{"compound": "BiNa", "system": "(110) thin film, parent-cubic {100} orientation, thickness of about 12 Å, with replacement of the outermost sodium by cadmium", "method": "PBE+rVV10L", "remark": "doubtful", "density of states within about 0.2 eV of the Fermi energy [states/eV per atom]": 0.354}
{"compound": "ordered Cd0.5Zn0.5", "system": "(11-20) thin film, about 9 Å thick, with indium in place of the outermost cadmium", "method": "rSCAN", "density of states within about 0.2 eV of the Fermi energy [states/eV per atom]": 0.316}